First-principles data

AsCdO3, sheet by rSCAN => calculated VBM–CBM gap 1.7 eV
lithium thiophosphate [I-42m], (100) slab, 11.1 Å film by PBE0@PBE => ionization potential 6.8 eV